## trigonal CdCuS$_{2}$ (space group P3m1)
r2SCAN results
average DOS within approximately ±0.2 eV of the Fermi level: 0.525 states/eV per atom
mean Fermi velocity ⟨v$_{F}$⟩: 3.693 10⁵ m/s

## cubic NaSb (space group Fd$\bar{3}$m)
PBEsol results
remark: without LO-TO splitting
ω$_{max}$(Γ): 169 cm⁻¹